DFT results

[r2SCAN] Ga2Pd2Sm (I4/mmm, no. 139): near-Fermi-level density of states (DOS, window half-width ≈ 0.2 eV) = 1.294 states/eV per atom, spin polarisation near the Fermi level = 53.36 %, maximum local spin moment = 5.373 Bohr magnetons
[PBEsol] SnWSe4 (P2/m): near-Fermi-level density of states (DOS, window half-width ≈ 0.2 eV) = 0.396 states/eV per atom
[r2SCAN+SOC] CuBa2Se3 (P-6, no. 174) (remark: doubtful: the average over energy may be far from the value at the Fermi level itself, and can even change the other way): near-Fermi-level density of states (DOS, window half-width ≈ 0.2 eV) = 0.984 states/eV per atom
[PBEsol] TiHI (P63/mmc): near-Fermi-level density of states (DOS, window half-width ≈ 0.2 eV) = 0.959 states/eV per atom, spin polarisation near the Fermi level = 99.85 %, maximum local spin moment = 1.754 Bohr magnetons
[PBEsol] WIn2B2 (Imm2), +3.38% shear strain between [100] and [010]: near-Fermi-level density of states (DOS, window half-width ≈ 0.2 eV) = 0.330 states/eV per atom, strain energy = 3.024 meV per atom, shear stress τ = 1.828 GPa
[LDA] Zr2Si3C2Ge3 (R3m): near-Fermi-level density of states (DOS, window half-width ≈ 0.2 eV) = 0.616 states/eV per atom
[PBEsol] tetragonal perovskite NbSrO3 (I4/mcm, no. 140), under 2.5 GPa: near-Fermi-level density of states (DOS, window half-width ≈ 0.2 eV) = 0.243 states/eV per atom
[LDA] NiMnAl2 (P4/mmm, no. 123), ε_biax = -4.5% in the (100) plane: near-Fermi-level density of states (DOS, window half-width ≈ 0.2 eV) = 0.607 states/eV per atom, Fermi-surface average of v_F = 3.551 10⁵ m/s, spin polarisation near the Fermi level = -30.19 %, maximum local spin moment = 1.927 Bohr magnetons
[LDA] CoLaO3 (Imma, no. 74), -4.5% biaxial (010) strain at constant perpendicular cell length: near-Fermi-level density of states (DOS, window half-width ≈ 0.2 eV) = 0.638 states/eV per atom, spin polarisation near the Fermi level = -55.45 %, maximum local spin moment = 0.888 Bohr magnetons
[r2SCAN] WC-type MoN: near-Fermi-level density of states (DOS, window half-width ≈ 0.2 eV) = 0.533 states/eV per atom, Fermi-surface average of v_F = 6.438 10⁵ m/s
[optB88-vdW] PtTaTe4 (P2/m, no. 10), under 6 GPa: near-Fermi-level density of states (DOS, window half-width ≈ 0.2 eV) = 0.610 states/eV per atom
[rev-vdW-DF2] half-Heusler ZnNiSb, uniaxial [111] strain of +1.5%: near-Fermi-level density of states (DOS, window half-width ≈ 0.2 eV) = 0.370 states/eV per atom, Fermi-surface average of v_F = 8.450 10⁵ m/s
[PBE] ordered Ta0.8Nb0.2N (Amm2, no. 38), ε_biax = -2% in the (001) plane: near-Fermi-level density of states (DOS, window half-width ≈ 0.2 eV) = 0.045 states/eV per atom, strain energy = 22.14 meV per atom, average in-plane stress (tensile positive) = -16.61 GPa
[PBEsol] NiCoFeMn (P4mm, no. 99): near-Fermi-level density of states (DOS, window half-width ≈ 0.2 eV) = 1.070 states/eV per atom, Fermi-surface average of v_F = 2.586 10⁵ m/s, spin polarisation near the Fermi level = 13.64 %, maximum local spin moment = 2.206 Bohr magnetons
[AM05] CaPb3 (Pm-3m) (remark: doubtful): near-Fermi-level density of states (DOS, window half-width ≈ 0.2 eV) = 0.484 states/eV per atom, Fermi-surface average of v_F = 5.058 10⁵ m/s
[PBEsol] MoZrSe2Te2 (Cm, no. 8), uniaxial [001] strain of +2%, laterally clamped: near-Fermi-level density of states (DOS, window half-width ≈ 0.2 eV) = 0.566 states/eV per atom
[PBE] HfTi3C3N (R3m): near-Fermi-level density of states (DOS, window half-width ≈ 0.2 eV) = 0.176 states/eV per atom
[PBEsol] Co2Cu2AsSb (P4mm, no. 99), uniaxial [110] strain of +1.5%, laterally clamped: near-Fermi-level density of states (DOS, window half-width ≈ 0.2 eV) = 0.851 states/eV per atom, spin polarisation near the Fermi level = 4.38 %, maximum local spin moment = 0.054 Bohr magnetons
[PBE] NiAg (Cmmm) (remark: doubtful): near-Fermi-level density of states (DOS, window half-width ≈ 0.2 eV) = 0.990 states/eV per atom, spin polarisation near the Fermi level = -45.67 %
[rev-vdW-DF2] PbInSe (R-3m, no. 166): near-Fermi-level density of states (DOS, window half-width ≈ 0.2 eV) = 0.444 states/eV per atom
[r2SCAN] SnNaP (P4/nmm, no. 129), in the NaZnP lattice: near-Fermi-level density of states (DOS, window half-width ≈ 0.2 eV) = 0.660 states/eV per atom
[PBE] PbNb2S (Imm2, no. 44): near-Fermi-level density of states (DOS, window half-width ≈ 0.2 eV) = 0.720 states/eV per atom, Fermi-surface average of v_F = 2.714 10⁵ m/s
[r2SCAN] YLa (P-6m2, no. 187): near-Fermi-level density of states (DOS, window half-width ≈ 0.2 eV) = 1.787 states/eV per atom
[r2SCAN] NbIrCoNi (Pmmm): near-Fermi-level density of states (DOS, window half-width ≈ 0.2 eV) = 0.343 states/eV per atom, Fermi-surface average of v_F = 4.303 10⁵ m/s, spin polarisation near the Fermi level = -42.29 %, maximum local spin moment = 1.164 Bohr magnetons
[PBEsol] CuFeF4 (Cmmm) (remark: doubtful): near-Fermi-level density of states (DOS, window half-width ≈ 0.2 eV) = 0.552 states/eV per atom, spin polarisation near the Fermi level = -98.41 %
[WC] CrMo2VN4 (P-6m2, no. 187): near-Fermi-level density of states (DOS, window half-width ≈ 0.2 eV) = 0.463 states/eV per atom
[WC] WTi (Cmmm, no. 65), ε_biax = -0.8% in the (010) plane: near-Fermi-level density of states (DOS, window half-width ≈ 0.2 eV) = 1.371 states/eV per atom, Fermi-surface average of v_F = 4.063 10⁵ m/s
[PBE] TiCoNiSi6 (P3m1), +2% uniaxial strain along [1-100] (remark: doubtful: the average over energy may be far from the value at the Fermi level itself, and can even change the other way): near-Fermi-level density of states (DOS, window half-width ≈ 0.2 eV) = 0.257 states/eV per atom
[LDA] TiTaCN (R3m): near-Fermi-level density of states (DOS, window half-width ≈ 0.2 eV) = 0.316 states/eV per atom, Fermi-surface average of v_F = 7.049 10⁵ m/s
[WC] NbVS4, freestanding sheet, +2% uniaxial strain along the shortest lattice vector: near-Fermi-level density of states (DOS, window half-width ≈ 0.2 eV) = 0.548 states/eV per atom, spin polarisation near the Fermi level = -31.75 %, maximum local spin moment = 0.899 Bohr magnetons
[r2SCAN] B2 ScRu (Pm-3m): near-Fermi-level density of states (DOS, window half-width ≈ 0.2 eV) = 0.804 states/eV per atom, Fermi-surface average of v_F = 5.852 10⁵ m/s, VRH shear modulus G = 56.62 GPa, Young's modulus (Voigt–Reuss–Hill average) = 151.1 GPa, c11 = 257.6 GPa, c12 = 99.10 GPa [experiment: Young's modulus 155 GPa (B2)]
[PBE+SOC] PtAgCuAl (Pmmm), +2% biaxial strain in the (001) plane, other dimensions held: near-Fermi-level density of states (DOS, window half-width ≈ 0.2 eV) = 0.384 states/eV per atom, Fermi-surface average of v_F = 6.666 10⁵ m/s